DFT results

We ran r2SCAN on BaCaSe6 (Amm2) (remark: doubtful: the cell and its end members may not have kept one structure) and found that its energy of mixing from BaSe3 and CaSe3 in the Cmcm structure is 26.00 meV/atom.